A Si atom (in H3O3Si; bonded to 2 H and O, and to O of the surface) of the adsorbed product of the step O-SiH3* + O3 → O-SiH2(OOOH)* (earlier: SiH3(NiPr2) binds at O-H and loses NiPr2 as HNiPr2) on α-cristobalite SiO2(101) with 4.9 Q³ silanols/nm² (θ = 0.61 nm⁻²) was studied in PBEsol ΔSCF on r2SCAN+rVV10 geometries (remark: not checked against measurements; the product may have lower forms), where its ΔBE(Si 2p3/2) vs. Si bonded to 3 H and N in SiH3(NiPr2)(g) equals 1.28 eV. Within PBEsol ΔSCF on r2SCAN+rVV10 geometries, a Si atom (in SiH2; bonded to 2 H, and to F and Al of the surface) of reacted SiH2 (turned into FH2Si (with F from the slab, on Al)) on fluorinated α-Al2O3(0001), with 15.3 bridging F per nm² (coverage 0.73 per nm²) (remark: not checked against measurements; other products may be lower) is found to have a ΔBE(Si 2p3/2) vs. gas-phase SiH2 (reference Si bonded to 2 H) of -1.89 eV.